Calculated properties

Formula & Symmetry & Method & Remark & Longitudinal-optical (LO) phonon frequency at the Brillouin zone center [cm-1] \\
\hline
Ba$_3$O$_8$V$_2$ & R$\bar{3}$m, No. 166 & revPBE & the highest of several in any direction & 891 \\
Co$_2$O$_4$Zn & Fd$\bar{3}$m, No. 227 & DFT (PBEsol) & the highest of several & 649 \\